| Formula | Space group | Functional | Remark | Heat of formation [eV/atom] | lab value |
|---|---|---|---|---|---|
| HfTiIr6 | Fm-3m | r2SCAN | - | -0.79 | - |
| RbMg4P2Bi | P4/mmm | r2SCAN | - | -0.62 | - |
| BaSc3Al8 | P3m1 | HSE06 | doubtful: it includes the strain energy of another functional's geometry | -0.35 | - |
| Li2InBS4 | I-4 | PBEsol | - | -0.88 | - |
| Ti4C5 | I4/m | r2SCAN | - | -0.17 | - |
| Rb2NbSeCl5 | I4mm | r2SCAN | - | -1.79 | - |
| Nb5Ga | Cmmm | PET-OMAD-S (machine-learned potential) | - | -0.12 | - |
| CrNi4 | I4/m | mBEEF | doubtful: it includes the strain energy of another functional's geometry | 0.11 | - |
| InAs | I4/m | r2SCAN | - | 0.10 | InAs (F-43m): formation enthalpy -57.8 kJ/mol |
| Cd3In2GaAs3S3 | Cm | r2SCAN+D3(BJ)+SOC | doubtful: it includes the strain energy of another functional's geometry | -0.61 | - |
| Ba3Mg3AsP2H3 | R3 | r2SCAN | - | -0.98 | - |
| Na3BiS4 | I-42m | PBEsol | - | -0.61 | - |
| Cd2Sn3O8 | C2/m | r2SCAN+D3(BJ) | doubtful: it includes the strain energy of another functional's geometry | -1.69 | - |
| LaCoNiGa5 | Imm2 | HSE06 | - | -0.48 | - |
| In2Al4N3P3 | P3m1 | r2SCAN-L | - | -0.54 | - |
| Ca4Mg4SnGe3 | I4mm | MACE-MPA-0 (machine-learned potential) | - | -0.54 | - |
| Ga2AlInAs3Sb | Cm | MS2 | doubtful: it includes the strain energy of another functional's geometry | -0.30 | - |
| Al2Ga2P2NSb | Pmm2 | r2SCAN | - | -0.42 | - |
| Pb2Ge3 | C2/m | PET-OMAD-S (machine-learned potential) | - | 0.21 | - |
| Pt7Au | Fm-3m | PBEsol | - | 0.03 | - |
| pretulite (ScPO4) | - | SCAN+rVV10 | - | -3.30 | - |
| RbSnInF6 | P1 | WC | doubtful: it includes the strain energy of another functional's geometry | -2.47 | - |
| Na2PdF6 | P-3m1 | HSE06 | - | -2.06 | - |
| CsZnI3 | Cmc2_1 | r2SCAN+D3(BJ)-ATM | doubtful: it includes the strain energy of another functional's geometry | -1.38 | - |